## CH2 adsorbed on Si-terminated ZrSi2(021) (axes c < a < b)
rev-vdW-DF2 results
nearest-neighbour C_ads–Si_surf distance: 1.83 Å
nearest-neighbour C_ads–Zr_surf distance: 2.36 Å
C–H bond length in the adsorbate: 1.10 Å

## CH3CHCH on Si-terminated NbSi2(10-12)
rev-vdW-DF2 results
nearest-neighbour C_ads–Si_surf distance: 1.85 Å
nearest-neighbour C_ads–Nb_surf distance: 2.46 Å
C–H bond length in the adsorbate: 1.10 Å
length of the longest C-C bond within the adsorbed species: 1.50 Å